First-principles data

Compound  Theory  Remark  Distance to the nearest Au atom at the step's foot [Å]  Bader net atomic charge at the bottom of the step [e]  Absolute value of the Hirshfeld magnetic moment at the step's foot [Bohr magnetons]
a single Rh adatom at a B step (with a triangular microfacet) of Au(111)  r²SCAN+rVV10  the adatom is metastable, as it's lower once it enters or rearranges the surface; functionals disagree on its spin  2.57  0.19  1.08